Simulation summary

cubic MnGe (P213, No. 198) by r2SCAN, at 300 K with vibrations -> mean atomic volume at T = 300 K (r²SCAN, lattice vibrations included) 14.69 Å^3/atom
triclinic Hf7ZrO16 (P1, No. 1) by HSE06 hybrid DFT -> average volume per atom 11.2 Å^3/atom
Mg2In2Te5 (P-3m1) by r2SCAN+rVV10 -> density 5.24 g/cc, formation energy ΔEcp relative to the most competing phases 20 meV atom⁻¹, cohesive energy 3.06 eV atom⁻¹
orthorhombic MnCoP2 (Pmn21, No. 31), double counting: fixed, kelvin: 600 by r2SCAN+DMFT at 600 K with a fixed double counting, paramagnetic -> computed paramagnetic-phase band gap from dynamical mean-field theory 0.0 eV, Sommerfeld constant per formula unit calculated within DMFT 4.8 mJ/(mol K²)
trigonal Fe3Co4Ge2 (P-3m1, No. 164) by r2SCAN meta-GGA -> average volume per atom 11.6 Å^3/atom
Bi6TiO8(PO4)2 (C2) by AMSET (on r2SCAN's bands) -> μe in the photovoltaic cell 2.4 cm²/Vs, hole mobility in the cell 1.0 cm²/Vs
Ba4Nb2O9 (P321) by r2SCAN meta-GGA -> computed minimum direct energy gap 4.17 eV
rhombohedral Mg2AlCr3S8 (R-3m, No. 166) by spin-polarised G0W0 from HSE06 -> energy of the lowest unoccupied d state relative to the CBM (G0W0 on HSE06) 0.00 eV
NiFe2O4 (P4122), (110) surface by r2SCAN+U -> surface energy per unit area 1.49 J m⁻²
triclinic CoC2PO4NH6 (P-1, No. 2) by derived from the RPA on the spins' coupling (on r2SCAN+U's orbitals) (remark: too small to rank the orders) -> RPA energy of the ferromagnetic state relative to the most stable antiparallel order 4 meV per magnetic atom
tetragonal NdFeSi3 (I4mm, No. 107) by r2SCAN meta-GGA -> B0 123 GPa
orthorhombic Sm4AlSe2(023) (Cmcm, No. 63) by r2SCAN+rVV10 -> surface energy per unit area 1.01 J m⁻²